Simulation summary

Task: estimate the DFT-PBEsol result for HfAgZn2 [F-43m].
Answer: room-temperature resistivity 20.9 uOhm cm

Q: What does DFT (r2SCAN) give for Zn2CaBaGe2 [P-3m1, No. 164] (remark: doubtful)?
A: The room-temperature resistivity is 118.3 uOhm cm.

Q: What does DFT-PBEsol give for Zn2AgZr3 [P4mm, No. 99]?
A: The room-temperature resistivity is 43.1 uOhm cm.

Q: What does DFT (r2SCAN) give for TaV2Mo5 [I4/mmm]?
A: The room-temperature resistivity is 5.2 uOhm cm.

Q: What does DFT-PBEsol give for Hf4ZnInN2 [P-6m2]?
A: The room-temperature resistivity is 45.6 uOhm cm.

Q: What does DFT-PBEsol give for NiRuHf2 [P4/mmm, No. 123]?
A: The room-temperature resistivity is 33.5 uOhm cm.

Q: What does DFT (r2SCAN) give for Sc2PSe [P4/mmm, No. 123] (fixed Sc2AsSe cell)?
A: The room-temperature resistivity is 22.2 uOhm cm.

Task: estimate the DFT-PBEsol result for AlGa2Zr6 [P-62m, No. 189].
Answer: room-temperature resistivity 102.9 uOhm cm

Task: estimate the DFT-PBEsol result for Ga2Ba [Fd-3m, No. 227].
Answer: room-temperature resistivity 41.1 uOhm cm

Q: What does DFT (r2SCAN) give for ZnCuRhAu [F-43m, No. 216]?
A: The room-temperature resistivity is 3.6 uOhm cm.

Task: estimate the DFT (r2SCAN) result for GaZnScCa [F-43m, No. 216].
Answer: room-temperature resistivity 24.2 uOhm cm

Task: estimate the DFT (r2SCAN) result for MoVP2 [Pmm2, No. 25] (m/n superlattice, m = 3, n = 3).
Answer: room-temperature resistivity 27.6 uOhm cm

Task: estimate the DFT-PBEsol result for ZnYCa [I4mm, No. 107].
Answer: room-temperature resistivity 88.2 uOhm cm

Q: What does DFT-PBEsol give for V4C2PS [P-6m2, No. 187]?
A: The room-temperature resistivity is 29.7 uOhm cm.

Q: What does DFT (r2SCAN) give for CuAgPt [I4mm, No. 107] (fixed AuAgCu cell)?
A: The room-temperature resistivity is 4.5 uOhm cm.

Task: estimate the DFT (r2SCAN) result for RuMgAs [P4/nmm, No. 129].
Answer: room-temperature resistivity 84.3 uOhm cm

Task: estimate the DFT-PBEsol result for PdScGe [P-62m, No. 189].
Answer: room-temperature resistivity 46.5 uOhm cm

Q: What does DFT (r2SCAN) give for ZnRuGa [Cmcm]?
A: The room-temperature resistivity is 40.1 uOhm cm.

Task: estimate the DFT-PBEsol result for In2RhLi [Fm-3m, No. 225] (remark: doubtful: two programs disagree under PBEsol).
Answer: room-temperature resistivity 8.4 uOhm cm

Q: What does DFT (r2SCAN) give for Al2Zn2Y [I4/mmm, No. 139]?
A: The room-temperature resistivity is 12.1 uOhm cm.

Task: estimate the DFT (r2SCAN) result for IrRuSrAs2 [I-4m2, No. 119] (fixed BaRuIrAs2 cell).
Answer: room-temperature resistivity 63.7 uOhm cm

Task: estimate the DFT (r2SCAN) result for Y4ZnGa3 [P4/mmm].
Answer: room-temperature resistivity 30.0 uOhm cm

Task: estimate the DFT-PBEsol result for Al2RhLi [Fm-3m, No. 225].
Answer: room-temperature resistivity 8.5 uOhm cm

Task: estimate the DFT (r2SCAN) result for PdBaGeSi2 [I4mm, No. 107].
Answer: room-temperature resistivity 27.2 uOhm cm